Relaxed structures from a DFT study of Cr on Si's site at the Si core of the 90° Shockley partial in SiC (F-43m)

They can include metastable forms and reference structures, such as a clean host or a free molecule. Learned potentials proposed many of the starting structures, and made any amorphous part.

The defect in the dipole's cell (C288CrSi287, charge -2, net moment 2 μB), relaxed in r2SCAN:
576
Lattice="15.0888 -15.1411 0.0158 16.9147 15.1411 -0.0209 0 0 12.3218" pbc="T T T"
C 12.053 -10.419 0.01
Si 13.835 -9.778 0.009
C 8.448 -7.878 0.017
C 13.825 -7.887 0.007
Si 15.608 -7.253 0.006
C 15.65 -5.366 0.005
C 20.927 -5.38 0.005
Si 22.698 -4.787 0.021
Si 17.433 -4.731 0.003
Si 6.619 -4.646 0.013
C 22.753 -2.9 0.023
C 27.843 -2.921 0.006
C 6.43 -2.77 0.009
C 12.231 -2.835 0.002
C 17.545 -2.844 0
Si 2.867 -2.192 0.01
Si 14.048 -2.206 0.003
C 2.599 -0.302 0.03
C 14.303 -0.319 0.003
Si 0.801 0.322 0.003
Si 5.991 0.409 0.008
C 16.282 2.211 -0.003
C 27.264 2.157 0.005
Si 18.082 2.843 -0.006
Si 29.04 2.829 -0.007
Si 12.818 2.881 -0.002
C 18.157 4.736 0
C 23.551 4.687 0.028
C 12.865 4.753 0.004
Si 25.352 5.339 0.005
Si 14.628 5.369 0.002
Si 19.953 5.36 0.004
C 9.338 7.237 -0.004
C 14.635 7.25 0.005
C 19.97 7.259 0.002
Si 11.103 7.845 0.018
Si 16.401 7.885 -0.001
Si 21.762 7.902 0.007
C 11.081 9.71 0.046
C 16.361 9.773 -0.005
C 21.738 9.801 -0.003
Si 12.826 10.35 0.005
Si 18.127 10.41 -0.008
C 18.021 12.3 -0.016
Si 14.467 12.905 -0.018
Si 10.901 0.46 0.129
Si 23.541 2.762 0.064
Si 24.521 -2.325 0.17
C 25.055 -0.501 0.605
Si 8.776 0.47 1.143
C 26.589 -0.496 1.316
C 13.047 -12.938 1.546
Si 14.808 -12.295 1.55
C 14.735 -10.408 1.549
C 20.022 -10.354 1.534
Si 16.502 -9.769 1.547
C 11.135 -7.895 1.55
C 16.491 -7.885 1.545
C 21.774 -7.882 1.537
Si 12.932 -7.256 1.55
Si 23.545 -7.297 1.549
Si 18.259 -7.246 1.543
C 18.294 -5.367 1.543
C 7.567 -5.283 1.546
Si 20.066 -4.75 1.545
Si 9.408 -4.664 1.516
Si 14.778 -4.73 1.547
C 20.153 -2.867 1.539
C 9.543 -2.802 1.518
Si 11.365 -2.187 1.539
Si 16.703 -2.204 1.54
C 22.173 -0.38 1.489
C 16.943 -0.318 1.526
Si 18.763 0.313 1.497
Si 30.168 0.31 1.511
C 3.246 2.236 1.534
C 13.649 2.213 1.54
C 18.964 2.203 1.528
C 8.445 2.308 1.462
Si 15.426 2.844 1.539
Si 20.795 2.809 1.533
Si 4.966 2.919 1.518
Si 10.195 2.929 1.521
C 15.497 4.734 1.541
C 20.85 4.715 1.542
C 26.244 4.667 1.539
C 10.218 4.785 1.535
Si 6.693 5.401 1.506
Si 11.987 5.37 1.542
Si 17.277 5.367 1.54
C 17.292 7.26 1.54
C 22.672 7.261 1.549
Si 13.747 7.866 1.546
Si 19.074 7.895 1.539
C 13.712 9.745 1.548
C 19.04 9.79 1.535
Si 15.461 10.392 1.536
Si 20.824 10.442 1.533
C 15.365 12.278 1.524
Si 17.104 12.929 1.524
C 16.878 14.821 1.519
Si 11.132 -9.805 1.552
Si 7.552 -7.214 1.557
C 12.977 -5.36 1.551
C 23.542 -5.448 1.558
Si 25.29 -4.842 1.624
C 3.801 -2.804 1.565
C 14.895 -2.841 1.55
Si 21.924 -2.27 1.553
Si 26.963 -2.332 1.554
Si 5.594 -2.125 1.556
C 11.758 -0.313 1.588
C 5.301 -0.237 1.611
Si 3.464 0.349 1.566
Si 13.5 0.318 1.558
Si 26.265 2.731 1.552
Si 22.656 5.338 1.567
C 11.988 7.236 1.555
C 25.263 -2.998 1.714
C 24.382 2.11 1.656
Si 23.918 0.235 1.868
C 9.091 -0.285 2.887
Si 8.64 -2.124 3.001
C 29.273 -0.339 3.01
Si 21.34 0.272 3.018
Si 27.398 0.264 2.963
Si 7.576 2.94 3.009
C 7.577 4.798 3.039
C 15.707 -12.927 3.089
Si 17.456 -12.283 3.093
C 12.05 -10.427 3.089
C 17.39 -10.4 3.087
Si 13.832 -9.783 3.088
Si 19.144 -9.754 3.082
C 8.445 -7.882 3.096
C 13.826 -7.892 3.087
C 19.129 -7.883 3.083
Si 15.608 -7.255 3.086
Si 20.893 -7.272 3.079
Si 10.245 -7.238 3.091
C 15.651 -5.369 3.085
C 20.904 -5.415 3.084
C 10.275 -5.332 3.087
Si 22.668 -4.846 3.091
Si 12.093 -4.712 3.093
Si 17.433 -4.732 3.083
Si 6.663 -4.625 3.086
C 22.677 -3.019 3.088
C 27.845 -2.907 3.102
C 12.206 -2.815 3.111
C 17.543 -2.847 3.08
C 6.648 -2.662 3.081
Si 2.857 -2.196 3.09
Si 14.042 -2.199 3.097
Si 19.327 -2.221 3.077
C 2.608 -0.304 3.09
C 14.304 -0.314 3.111
C 19.55 -0.332 3.056
Si 0.814 0.323 3.072
Si 10.864 0.335 3.083
Si 16.107 0.32 3.085
C 11.014 2.23 3.058
C 16.288 2.211 3.077
C 21.659 2.16 3.096
C 27.239 2.162 3.064
C 5.815 2.359 3.065
Si 12.789 2.845 3.074
Si 18.088 2.841 3.072
Si 29.028 2.818 3.061
C 12.847 4.73 3.082
C 18.162 4.737 3.077
C 23.547 4.686 3.128
Si 25.352 5.334 3.086
Si 9.341 5.391 3.07
Si 14.619 5.357 3.081
Si 19.959 5.362 3.082
C 9.337 7.247 3.081
C 14.629 7.241 3.084
C 19.979 7.269 3.079
Si 11.106 7.84 3.101
Si 16.397 7.88 3.08
Si 21.776 7.914 3.083
C 11.09 9.695 3.128
C 16.359 9.769 3.076
C 21.766 9.836 3.074
Si 12.825 10.353 3.093
Si 18.124 10.407 3.073
C 18.015 12.296 3.068
Si 14.461 12.914 3.056
Si 6.003 0.505 3.205
Si 23.53 2.763 3.184
Si 24.356 -2.349 3.266
C 23.847 -0.514 3.729
Si 8.102 0.499 4.241
C 22.307 -0.501 4.403
C 26.731 -0.383 4.547
C 8.434 2.314 4.545
C 13.033 -12.942 4.622
Si 14.803 -12.301 4.627
C 14.732 -10.413 4.629
C 20.025 -10.361 4.629
Si 11.15 -9.785 4.632
Si 16.5 -9.773 4.627
C 11.146 -7.885 4.629
C 16.488 -7.888 4.626
C 21.776 -7.881 4.619
Si 12.939 -7.253 4.627
Si 18.256 -7.25 4.623
Si 23.545 -7.287 4.636
Si 7.548 -7.225 4.636
C 12.983 -5.362 4.627
C 18.289 -5.374 4.624
C 23.544 -5.431 4.644
C 7.555 -5.296 4.632
Si 20.06 -4.763 4.622
Si 9.377 -4.668 4.623
Si 14.783 -4.732 4.627
C 20.14 -2.891 4.62
C 3.807 -2.827 4.623
C 14.904 -2.846 4.629
C 9.413 -2.739 4.627
Si 21.907 -2.327 4.61
Si 26.957 -2.275 4.631
Si 16.707 -2.205 4.622
Si 5.584 -2.143 4.621
C 16.945 -0.319 4.621
Si 3.413 0.336 4.644
Si 13.439 0.332 4.645
Si 18.743 0.317 4.603
Si 30.147 0.307 4.57
C 3.248 2.231 4.62
C 13.638 2.217 4.619
C 18.952 2.208 4.616
Si 15.425 2.842 4.616
Si 20.775 2.824 4.62
Si 26.334 2.809 4.637
Si 4.975 2.911 4.618
Si 10.192 2.89 4.595
C 15.495 4.733 4.62
C 20.842 4.724 4.627
C 26.278 4.711 4.622
C 10.214 4.76 4.607
Si 22.648 5.347 4.648
Si 6.696 5.397 4.591
Si 11.983 5.362 4.624
Si 17.277 5.364 4.618
C 11.986 7.23 4.637
C 17.291 7.256 4.619
C 22.667 7.264 4.63
Si 13.747 7.861 4.626
Si 19.073 7.889 4.619
C 13.715 9.737 4.627
C 19.038 9.783 4.613
Si 15.461 10.393 4.615
Si 20.82 10.427 4.612
C 15.364 12.283 4.603
Si 17.105 12.93 4.603
C 16.879 14.823 4.584
Si 25.299 -4.83 4.683
C 25.277 -2.978 4.739
Si 11.311 -2.163 4.651
C 5.158 -0.279 4.677
C 11.578 -0.275 4.692
C 24.554 2.142 4.741
Si 24.985 0.26 4.953
C 7.822 -0.285 5.96
Si 21.513 0.263 6.048
Si 8.331 -2.141 6.096
C 19.64 -0.336 6.101
C 29.354 -0.342 6.125
Si 27.562 0.262 6.081
C 21.691 2.162 6.137
C 5.868 2.258 6.143
Si 7.586 2.927 6.099
C 7.576 4.787 6.126
Si 9.343 5.38 6.146
C 18.028 12.299 6.145
Si 14.466 12.905 6.143
C 15.703 -12.928 6.169
Si 17.453 -12.284 6.17
C 12.054 -10.422 6.171
C 17.391 -10.397 6.167
Si 13.835 -9.781 6.17
Si 19.144 -9.74 6.161
C 8.445 -7.879 6.178
C 13.827 -7.89 6.168
C 19.135 -7.867 6.162
Si 15.609 -7.254 6.167
Si 20.904 -7.253 6.16
Si 10.247 -7.242 6.166
C 15.653 -5.368 6.166
C 20.928 -5.38 6.166
C 10.28 -5.333 6.154
Si 22.699 -4.787 6.182
Si 6.608 -4.69 6.173
Si 12.1 -4.72 6.164
Si 17.435 -4.731 6.164
C 22.754 -2.901 6.184
C 27.842 -2.921 6.167
C 6.528 -2.8 6.167
C 12.209 -2.83 6.163
C 17.549 -2.844 6.161
Si 2.876 -2.194 6.171
Si 14.044 -2.203 6.163
Si 19.34 -2.218 6.152
C 2.607 -0.307 6.19
C 14.299 -0.317 6.163
Si 0.805 0.32 6.163
Si 16.096 0.321 6.151
Si 6.047 0.36 6.174
C 16.281 2.211 6.158
C 27.263 2.156 6.166
C 11.069 2.338 6.152
Si 18.081 2.843 6.155
Si 23.541 2.761 6.225
Si 29.039 2.827 6.154
Si 12.824 2.889 6.16
C 18.156 4.736 6.161
C 23.55 4.687 6.189
C 12.867 4.759 6.165
Si 25.352 5.337 6.166
Si 14.63 5.372 6.163
Si 19.952 5.358 6.165
C 9.339 7.237 6.157
C 14.637 7.252 6.166
C 19.969 7.257 6.163
Si 11.103 7.845 6.179
Si 16.402 7.886 6.16
Si 21.76 7.894 6.168
C 11.08 9.71 6.207
C 16.363 9.774 6.156
C 21.734 9.795 6.157
Si 12.826 10.35 6.166
Si 18.129 10.41 6.153
Si 24.521 -2.325 6.331
Si 10.913 0.487 6.299
C 25.055 -0.501 6.766
Si 8.812 0.495 7.333
C 26.588 -0.496 7.477
C 9.418 -2.733 7.611
C 8.445 2.314 7.625
C 13.047 -12.939 7.706
Si 14.809 -12.296 7.709
C 14.736 -10.409 7.708
C 20.026 -10.363 7.688
Si 11.132 -9.806 7.712
Si 16.503 -9.77 7.707
C 11.136 -7.896 7.706
C 16.492 -7.885 7.705
C 21.774 -7.882 7.696
Si 12.933 -7.257 7.708
Si 23.545 -7.297 7.71
Si 7.549 -7.223 7.722
Si 18.26 -7.246 7.703
C 12.978 -5.361 7.706
C 18.295 -5.367 7.703
C 23.542 -5.448 7.719
C 7.555 -5.292 7.711
Si 20.067 -4.75 7.706
Si 9.379 -4.662 7.675
Si 14.78 -4.731 7.705
C 20.154 -2.867 7.7
C 3.823 -2.808 7.716
C 14.898 -2.842 7.704
Si 21.924 -2.27 7.714
Si 26.963 -2.332 7.715
Si 11.353 -2.16 7.69
Si 16.705 -2.204 7.698
Si 5.617 -2.142 7.735
C 22.173 -0.38 7.65
C 16.944 -0.318 7.685
Si 3.473 0.344 7.721
Si 13.505 0.321 7.721
Si 18.763 0.313 7.657
Si 30.167 0.309 7.67
C 3.253 2.231 7.691
C 13.649 2.216 7.702
C 18.964 2.203 7.688
Si 26.265 2.731 7.713
Si 15.427 2.846 7.701
Si 20.794 2.809 7.694
Si 4.976 2.907 7.674
Si 10.199 2.936 7.686
C 15.497 4.735 7.703
C 20.849 4.714 7.703
C 26.243 4.667 7.7
C 10.218 4.789 7.698
Si 22.655 5.336 7.729
Si 6.694 5.401 7.666
Si 11.989 5.373 7.705
Si 17.277 5.367 7.701
C 11.988 7.238 7.716
C 17.292 7.26 7.701
C 22.67 7.258 7.711
Si 13.748 7.867 7.707
Si 19.074 7.894 7.702
C 13.713 9.746 7.709
C 19.042 9.79 7.697
Si 15.462 10.392 7.697
Si 20.826 10.436 7.698
C 15.365 12.278 7.683
Si 17.104 12.929 7.682
C 16.877 14.82 7.676
Si 25.29 -4.842 7.785
C 5.324 -0.253 7.768
C 11.76 -0.303 7.752
C 24.382 2.11 7.817
C 25.262 -2.998 7.875
Si 23.918 0.235 8.029
C 9.089 -0.275 9.067
Si 27.398 0.264 9.124
C 15.706 -12.926 9.247
Si 17.456 -12.283 9.25
C 12.05 -10.427 9.249
C 17.39 -10.399 9.245
Si 13.833 -9.783 9.248
Si 19.144 -9.754 9.238
C 13.826 -7.892 9.246
C 19.129 -7.883 9.241
Si 15.608 -7.255 9.245
Si 20.893 -7.272 9.24
Si 10.244 -7.234 9.242
C 15.652 -5.369 9.244
C 20.904 -5.415 9.245
C 10.273 -5.323 9.225
Si 12.093 -4.71 9.245
Si 17.434 -4.732 9.243
C 22.677 -3.019 9.25
C 12.207 -2.814 9.244
C 17.543 -2.847 9.24
Si 2.858 -2.196 9.247
Si 14.044 -2.198 9.245
Si 19.327 -2.221 9.237
Si 8.634 -2.113 9.211
C 2.605 -0.304 9.24
C 19.55 -0.332 9.216
C 29.273 -0.339 9.17
Si 0.812 0.323 9.227
Si 16.11 0.32 9.245
Si 21.34 0.272 9.179
C 11.015 2.231 9.221
C 16.289 2.211 9.238
C 27.239 2.162 9.225
C 5.811 2.362 9.227
Si 12.79 2.846 9.238
Si 18.089 2.842 9.234
Si 29.028 2.818 9.22
Si 7.572 2.946 9.172
C 12.847 4.73 9.244
C 18.162 4.737 9.239
C 7.575 4.803 9.2
Si 25.352 5.335 9.248
Si 9.34 5.392 9.234
Si 14.62 5.357 9.242
Si 19.959 5.362 9.243
C 9.337 7.248 9.242
C 14.629 7.241 9.245
C 19.98 7.269 9.241
Si 16.397 7.88 9.241
Si 21.776 7.914 9.248
C 16.359 9.769 9.237
C 21.766 9.837 9.239
Si 18.125 10.408 9.235
C 18.016 12.296 9.221
Si 14.461 12.914 9.216
C 8.445 -7.88 9.259
Si 22.668 -4.846 9.252
Si 6.662 -4.623 9.263
C 27.845 -2.907 9.262
C 6.647 -2.661 9.264
C 14.309 -0.314 9.27
Si 10.867 0.336 9.258
C 21.66 2.161 9.257
Si 23.53 2.763 9.346
C 23.547 4.686 9.29
Si 11.106 7.841 9.262
C 11.09 9.695 9.289
Si 12.825 10.354 9.254
Si 24.356 -2.348 9.428
Si 5.996 0.508 9.369
C 23.847 -0.514 9.891
Si 8.074 0.507 10.416
C 22.307 -0.5 10.564
C 9.523 -2.784 10.729
C 26.732 -0.383 10.709
Si 30.147 0.307 10.73
C 8.429 2.326 10.702
C 16.88 14.824 10.742
C 13.032 -12.941 10.782
Si 14.802 -12.301 10.787
C 14.732 -10.412 10.789
C 20.02 -10.351 10.786
Si 11.15 -9.782 10.79
Si 16.5 -9.772 10.787
C 11.145 -7.882 10.783
C 16.488 -7.887 10.786
C 21.776 -7.88 10.781
Si 12.938 -7.251 10.785
Si 18.256 -7.25 10.783
Si 23.545 -7.287 10.798
Si 7.551 -7.214 10.801
C 12.982 -5.36 10.781
C 18.289 -5.374 10.784
C 23.544 -5.431 10.805
C 7.565 -5.284 10.797
Si 20.06 -4.763 10.783
Si 25.299 -4.83 10.844
Si 9.399 -4.657 10.789
Si 14.781 -4.731 10.784
C 20.138 -2.891 10.781
C 3.787 -2.821 10.775
C 14.902 -2.845 10.783
Si 21.906 -2.327 10.772
Si 26.958 -2.275 10.792
Si 11.331 -2.182 10.804
Si 16.705 -2.204 10.78
Si 5.564 -2.123 10.803
C 5.129 -0.26 10.829
C 11.594 -0.285 10.849
C 16.946 -0.318 10.781
Si 3.397 0.343 10.799
Si 13.443 0.329 10.806
Si 18.744 0.317 10.764
C 3.237 2.237 10.779
C 13.639 2.215 10.781
C 18.953 2.208 10.777
Si 15.424 2.842 10.778
Si 20.776 2.824 10.782
Si 26.335 2.809 10.798
Si 4.962 2.924 10.776
Si 10.187 2.889 10.759
C 15.495 4.732 10.781
C 20.843 4.726 10.788
C 26.279 4.712 10.783
C 10.214 4.76 10.77
Si 6.694 5.399 10.753
Si 11.982 5.361 10.786
Si 17.277 5.364 10.78
Si 22.65 5.35 10.81
C 11.986 7.23 10.798
C 17.291 7.256 10.78
C 22.669 7.268 10.792
Si 13.747 7.861 10.787
Si 19.073 7.89 10.781
C 13.715 9.737 10.788
C 19.037 9.784 10.775
Si 15.461 10.393 10.776
Si 20.819 10.434 10.777
C 15.364 12.284 10.762
Si 17.105 12.931 10.761
C 25.277 -2.977 10.9
C 24.555 2.143 10.902
Si 24.986 0.26 11.114
C 7.703 -0.186 12.115
Si 21.512 0.263 12.21
Si 27.563 0.263 12.242
C 15.699 -12.926 12.331
Si 17.448 -12.281 12.332
C 17.389 -10.394 12.328
Si 19.142 -9.736 12.323
C 19.134 -7.865 12.324
Si 20.904 -7.253 12.322
Si 10.25 -7.242 12.326
C 10.295 -5.348 12.314
Si 12.104 -4.721 12.324
Si 19.338 -2.218 12.313
Cr 8.366 -2.099 12.27
C 19.639 -0.336 12.263
C 29.356 -0.342 12.286
Si 16.097 0.32 12.313
C 21.691 2.162 12.298
C 5.838 2.295 12.305
C 11.063 2.321 12.312
Si 7.575 2.923 12.26
C 7.573 4.787 12.288
Si 9.34 5.379 12.308
